Calculated properties

We ran HSE06 ΔSCF on r²SCAN+rVV10 geometries on an O atom (in C6H18N3O3Sn; bonded to 2 O) of the adsorbed product of the step O-Sn(NMe2)3* + O3 → O-Sn(NMe2)2(NMeCH2-OOOH)* (earlier: Sn(NMe2)4 binds at O-H and loses NMe2 as HNMe2) on α-cristobalite SiO2(101) surface with 4.9 single silanol groups per nm² (coverage 0.61 per nm²) (remark: its lab check passed, but had no case like this; the product may have lower forms; less sure, as electrons probably drifted into a level that the hole pulls down) and found that its O 1s core-electron binding energy (CEBE) from the adsorbate-free substrate's vacuum level on a scale anchored to one measured line is 541.09 eV and its ΔBE(O 1s) vs. the substrate peak is 3.14 eV.